Simulation summary

| compound | symmetry | system | functional | remark | result |
|---|---|---|---|---|---|
| ordered Cd0.25Zn0.75O | No. 6 | substitutional Ag impurity at the Cd site (site 2 of 2), 1 in 4 | HSE06 hybrid DFT | - | calculated energy of the lowest unoccupied state relative to the highest occupied state 0.693 eV; net spin magnetisation per cell 1 Bohr magnetons; maximum site-projected spin moment 0.354 Bohr magnetons |
| Al1 Ga2 N3 | No. 115 | neutral vacancy on the N sublattice (site 1 of 3), 48-atom cell | r2SCAN0 | - | calculated energy of the lowest unoccupied state relative to the highest occupied state 0.000 eV; maximum site-projected spin moment 0.049 Bohr magnetons |
| ordered YIn0.5Al0.5N2 | No. 6 | neutral vacancy on the In sublattice, 32-atom cell | HSEsol | - | calculated energy of the lowest unoccupied state relative to the highest occupied state 0.931 eV; net spin magnetisation per cell 3 Bohr magnetons; maximum site-projected spin moment 0.529 Bohr magnetons |
| Ca1 Mg2 S3 | No. 164 | neutral Cu at an interstitial site, 24-atom cell | DFT-LDA | - | calculated energy of the lowest unoccupied state relative to the highest occupied state 0.000 eV |
| Cu4 In3 O8 Sc1 | No. 10 | substitutional P impurity at the O site (site 2 of 4), 1 in 16 | HSE06 hybrid DFT | - | calculated energy of the lowest unoccupied state relative to the highest occupied state 0.000 eV; net spin magnetisation per cell 1 Bohr magnetons; maximum site-projected spin moment 0.268 Bohr magnetons |
| As5 B2 Ga2 In1 | No. 8 | neutral native In interstitial, 30-atom cell | DFT-LDA | - | calculated energy of the lowest unoccupied state relative to the highest occupied state 0.000 eV |
| ordered In0.2Ga0.8As0.2Sb0.8 | No. 8 | - | vdW-DF-C09 | doubtful: the k-points may have missed a band edge, or a crossing of bands | calculated energy of the lowest unoccupied state relative to the highest occupied state 0.106 eV |
| CdSnAsSb | I212121 | P substituting for Sb, 12.5% P | r2SCAN meta-GGA | - | calculated energy of the lowest unoccupied state relative to the highest occupied state 0.000 eV |
| ordered Sn0.8Ge0.2S0.9Se0.1 | No. 1 | neutral Sn antisite on the Ge site (next to 5 S and 1 Se), 40-atom cell | MS-B86bl | doubtful: the k-points may have missed a band edge, or a crossing of bands | calculated energy of the lowest unoccupied state relative to the highest occupied state 0.080 eV |
| Cu2ZnGeTe4 | I-42m | As substituting for Zn, 1 in 4 | HSE06 hybrid DFT | - | calculated energy of the lowest unoccupied state relative to the highest occupied state 0.000 eV |
| Pt1 Si1 Ti1 | No. 62 | substitutional Nb impurity at the Ti site, 1 in 8 | GAM | - | calculated energy of the lowest unoccupied state relative to the highest occupied state 0.000 eV |
| ordered W0.5Mo0.5S0.75Te1.25 | No. 156 | - | rVV10 | - | calculated energy of the lowest unoccupied state relative to the highest occupied state 0.000 eV |
| Cd1 O3 Sn1 | No. 11 | substitutional Bi impurity at the Sn site, 1 in 6 | r2SCAN0 | - | calculated energy of the lowest unoccupied state relative to the highest occupied state 1.213 eV; net spin magnetisation per cell 1 Bohr magnetons; maximum site-projected spin moment 0.182 Bohr magnetons |
| Be1 Hg2 Te3 | No. 156 | substitutional As impurity at the Te site (site 4 of 6), 1 in 24 | r2SCAN+rVV10 | - | calculated energy of the lowest unoccupied state relative to the highest occupied state 0.000 eV |
| Mn1 Sb2 Yb1 | No. 129 | neutral vacancy on the Mn sublattice, 32-atom cell | HSE06 hybrid DFT | 4f levels left out | calculated energy of the lowest unoccupied state relative to the highest occupied state 0.000 eV |
| Cd1 O4 Sn3 | No. 11 | neutral vacancy on the O sublattice (site 4 of 4), 32-atom cell | DFT-LDA | - | calculated energy of the lowest unoccupied state relative to the highest occupied state 0.000 eV |
| Pd1 Si1 Zr1 | No. 62 | substitutional Li impurity at the Pd site, 1 in 8 | DFT (PBEsol) | - | calculated energy of the lowest unoccupied state relative to the highest occupied state 0.000 eV |
| Bi4 Mg5 Sr1 | No. 164 | substitutional Lu impurity at the Sr site, 1 in 4 | PBEsol+D3(BJ) | - | calculated energy of the lowest unoccupied state relative to the highest occupied state 0.000 eV |
| Cd5 Mg1 Te7 Zn1 | No. 160 | substitutional Cl impurity at the Te site (site 5 of 7), 1 in 21 | HSE06 hybrid DFT | - | calculated energy of the lowest unoccupied state relative to the highest occupied state 0.000 eV |
| CoC4N6 | Pnnm | Al substituting for Co, 1 in 4 | HSE06 hybrid DFT | - | calculated energy of the lowest unoccupied state relative to the highest occupied state 1.425 eV; net spin magnetisation per cell 2 Bohr magnetons; maximum site-projected spin moment 0.918 Bohr magnetons |
| ordered Cd0.25Hg0.75Se0.75Te0.25 | No. 160 | - | DFT-LDA | - | calculated energy of the lowest unoccupied state relative to the highest occupied state 0.000 eV |
| Cr1 Mg1 O4 | No. 12 | substitutional P impurity at the O site (site 3 of 5), 1 in 32 | MS0 | - | calculated energy of the lowest unoccupied state relative to the highest occupied state 0.649 eV |
| As1 Cu1 Sr1 | No. 194 | substitutional Sn impurity at the As site, 12.5% Sn | vdW-DF-cx | - | calculated energy of the lowest unoccupied state relative to the highest occupied state 0.000 eV |
| As2 Ga1 In5 P4 | No. 115 | substitutional S impurity at the P site (next to 4 In), 1 in 8 | DFT (PBEsol) | - | calculated energy of the lowest unoccupied state relative to the highest occupied state 0.000 eV |